TASK on r2SCAN geometries predicts that heavily cadmium-doped 3C-SiC (F-43m, doping concentration 1.5×10²¹ cm⁻³, 3.12% Si-site substitution) (neutral dopants on a regular lattice, r2SCAN cell of the dopant-free crystal, SOC off) (remark: not checked against measurements; the valence band edge is ill-defined) has a calculated band-centre energy of the second-lowest minority-spin gap-state band, referenced to the VBM of 0.72 eV, a calculated lower band edge of the second-lowest minority-channel impurity band in the gap above E<sub>V</sub> of 0.63 eV, a calculated second-lowest minority-spin in-gap impurity band, top above E<sub>VBM</sub> of 0.83 eV, an occupancy of the second-lowest minority-spin band of impurity states in the forbidden gap of 4 %, a share of the second-lowest minority-spin impurity band in the gap residing on Cd of 18 % and a contribution from atoms neighbouring the Cd impurity to the second-lowest-lying minority-spin defect band in the gap of 38 %.

TASK on r2SCAN geometries gives InGaZnO<sub>4</sub> in the R3m structure with 11.1% Se occupancy of the Ga positions (dopant density 1.4×10²¹ cm⁻³) (periodically doped crystal, Ga and Zn segregated by layer, neutral dopants in a C<sub>s</sub> configuration, cell held at the pristine r2SCAN size and shape, no spin-orbit interaction) (remark: not checked against measurements; another form is close in energy, and other methods may prefer it) a calculated band-centre energy of the second-lowest minority-spin gap-state band, referenced to the VBM of 2.12 eV, a calculated lower band edge of the second-lowest minority-channel impurity band in the gap above E<sub>V</sub> of 2.07 eV, a calculated second-lowest minority-spin in-gap impurity band, top above E<sub>VBM</sub> of 2.15 eV, an occupancy of the second-lowest minority-spin band of impurity states in the forbidden gap of 0.0 %, a share of the second-lowest minority-spin impurity band in the gap residing on Se of 52 % and a contribution from atoms neighbouring the Se impurity to the second-lowest-lying minority-spin defect band in the gap of 32 %.